gaseous HfCl4(NCMe)⁻ (doublet, rearranged, anion of: (acetonitrile)tetrachlorohafnium) was studied in ωB97X-D3(BJ), where its shortest Hf–Cl interatomic distance equals 2.387 Å and its Hf–N separation equals 2.288 Å.